Task: estimate the HSE06 on r²SCAN geometries result for an O atom (bonded to 3 Ga at 1.88 to 1.98 Å) in amorphous indium gallium zinc oxide with an atomic ratio of In:Ga:Zn = 2:2:1 (pristine, quenched model 2) (remark: such values missed their lab check; a learned potential made the glass).
Answer: quadrupole coupling C_Q of ¹⁷O 4.86 MHz

Task: estimate the rev-vdW-DF2 result for the reaction iPr-dad* → CH3CH(CH3)NCHCNCH(CH3)CH3* + H* on Si-terminated NiSi2(111) (iPr-dad: 1,4-diisopropyl-1,4-diazabutadiene) (remark: this method missed its lab check).
Answer: activation barrier from the adsorbed reactant 1.18 eV and energy of the transition state relative to the gas-phase reactant -1.49 eV

Q: What does DFT-PBEsol give for Fe (Im-3m) (under (112)[-1-11] shear, all other stress components relaxed) (remark: not checked against measurements; functionals differ widely for this metal)?
A: The engineering shear strain at the peak stress is 19 %.

Q: What does r²SCAN+rVV10//rev-vdW-DF2 give for the reaction SiN(C(CH3)(NCH3))(CH3)* → Me-amd* + Si* on Si-terminated CoSi2(111) (Me-amd: N,N'-dimethylacetamidinate) (remark: the same calculation in rev-vdW-DF2 missed its lab check)?
A: The activation barrier from the adsorbed reactant is 2.10 eV.

Task: estimate the PBEsol ΔSCF on r²SCAN geometries result for an O atom (bonded to 2 Hf at 2.05 to 2.12 Å and 2 Ta at 2.27 to 2.49 Å; 1.8 Å into the monoclinic HfO2(001) from the electrode's outer plane) in a stack of TaN–monoclinic HfO2–TaN junction with all three layers (001)-oriented (remark: atoms' shifts narrowly missed their lab check; one small model of the interface; the stack has a lower, rebuilt form; the oxide's binding energies are probably too high).
Answer: core-level O 1s binding energy (from the Fermi level, calibrated to one measured line) 531.51 eV

Q: What does transition-state theory with Eckart tunneling on PBE0-D3(BJ)//ωB97X-D3(BJ) give for the gas-phase silylation GeCl4 + SiH2Cl2 → GeCl3SiHCl2 + HCl (remark: not checked against measurements)?
A: The log10 of the rate constant in cm³ molecule⁻¹ s⁻¹ (100 °C, high-pressure limit) is -45.4, the log10 of the rate constant in cm³ molecule⁻¹ s⁻¹ (200 °C, high-pressure limit) is -38.8, the log10 of the rate constant in cm³ molecule⁻¹ s⁻¹ (300 °C, high-pressure limit) is -34.5 and the log10 of the rate constant in cm³ molecule⁻¹ s⁻¹ (400 °C, high-pressure limit) is -31.4.

Task: estimate the transition-state theory on PBE0-D3(BJ) result for the gas-phase reaction Ru(EtCp)(dmpd) + H2O → Ru(dmpd)(OH) + EtCpH (dmpd: 2,4-dimethylpentadienyl) (remark: not checked against measurements; the saddle lies below the separated products; the barrier from the reactants' complex may be much higher).
Answer: log10 of the rate per molecule in s⁻¹ under 100 Pa of the co-reactant (200 °C) -16.1, log10 of the rate per molecule in s⁻¹ under 100 Pa of the co-reactant (300 °C) -12.9 and log10 of the rate per molecule in s⁻¹ under 100 Pa of the co-reactant (400 °C) -10.7

Q: What does ωB97X-D3(BJ) give for gaseous Zn(NH2)2⁺ (doublet, cation of: diamidozinc)?
A: The Zn-N distance (center to ligand) is 1.799 Å and the N-Zn-N angle is 180 degrees.

Q: What does LDA on r²SCAN+rVV10 geometries give for a free-standing (001) film of 6 cation layers cut from monoclinic (P21/c) Hf0.5Zr0.5O2 (Hf and Zr in alternate planes, with 2 × (O replaced by 2 F) on each face per 27 Å² cell) (remark: not checked against measurements)?
A: The surface energy (mean of both faces, relative to the crystal and free HF and H2O at 0 K) is -1.0 J/m², the energy relative to the bulk monoclinic (P21/c) phase and free HF and H2O at 0 K is -285.1 meV per cation, the energy of the crystal that it was cut from relative to the bulk monoclinic (P21/c) phase is 0.3 meV per cation, the energy change from the bare film (per O replaced by 2 F, taking up HF and giving off H2O, negative if favorable) is -2.438 eV and the magnitude of the difference between its faces' vacuum levels is 0.02 eV.

Task: estimate the r²SCAN+rVV10 result for the reaction Si-O + NH3 → Si-NH2 + H-O of one molecule with one Si-O bond in glassy SiO_x at x = 1.75 (Si40O70 structural model) (encounter complex before reaction at one typical 1.61 Å bond, first shell of attacked Si: 4 O, of departing O: 2 Si, angle at O 142°) (remark: the glass is a bond-switching model; other bonds change too).
Answer: distance from the attacked Si to the leaving O 1.62 Å, distance from the attacked Si to the molecule's N 4.88 Å, distance from the molecule's N to the transferred H 1.02 Å and distance from the leaving O to the transferred H 3.10 Å

Q: What does PBE0-D3(BJ)//ωB97X-D3(BJ) give for the gas-phase dissociation HfEtCl3 → HfCl3 + C2H5 (remark: not checked against measurements)?
A: The bond dissociation energy at 0 K is 3.09 eV.

Task: estimate the r²SCAN+rVV10 on rescaled rev-vdW-DF2 geometries result for substitutional N at a site 2.1 Å below the Mo(110) surface (optimized geometry has N off its nominal site) (remark: the same calculation in rev-vdW-DF2 missed its lab check on pure metals).
Answer: substitution energy (N taken from gaseous NH3 minus 3/2 H2, Mo returned to solid Mo) 2.35 eV and segregation energy (from the like site 4.4 Å deep, negative if this site is favored) -0.25 eV

Q: What does DFT-r2SCAN give for CdTe (F-43m) (under (111)[1-10] shear, all other stress components relaxed)?
A: The true shear stress (at 21% shear strain) is 1.74 GPa, the true shear stress (at 24.5% shear strain) is 1.88 GPa, the true shear stress (at 28% shear strain) is 2.00 GPa, the true shear stress (at 31.5% shear strain) is 2.09 GPa, the true shear stress (at 35% shear strain) is 2.16 GPa and the true shear stress (at 38.5% shear strain) is 2.19 GPa.

Q: What does scalar-relativistic r²SCAN give for a neutral C atom interacting with a neutral Sn atom in vacuum (lowest state found, positive when the dipole vector (− to +) points toward Sn)?
A: The dipole moment (0.45 Å apart) is -1.71 D, the dipole moment (0.5 Å apart) is -1.40 D, the dipole moment (0.6 Å apart) is -1.09 D, the dipole moment (0.7 Å apart) is -0.73 D, the dipole moment (0.8 Å apart) is -0.17 D and the dipole moment (0.9 Å apart) is 0.45 D.

Q: What does r²SCAN+rVV10 on rescaled rev-vdW-DF2 geometries give for substitutional Ta at a lattice site 2.2 Å below the stepped Rh(211) surface (remark: the same calculation in rev-vdW-DF2 missed its lab check on pure metals; the slab may have a lower magnetic state)?
A: The substitution energy (Ta taken from solid Ta, Rh returned to solid Rh) is -2.49 eV and the segregation energy (from the like site 4.5 Å deep, negative if this site is favored) is -0.54 eV.

Q: What does DFT-r2SCAN give for the 24 Zn atoms in amorphous InGaZnO4 generated with a cooling rate of 270 K/ps (pristine, quenched model 6) (remark: not checked against measurements; a learned potential made the glass)?
A: The standard deviation over atoms of the initial-state Zn 1s shift is 0.32 eV, the lowest initial-state Zn 1s binding-energy shift (relative to their mean) is -0.74 eV and the highest initial-state Zn 1s binding-energy shift (relative to their mean) is 0.70 eV.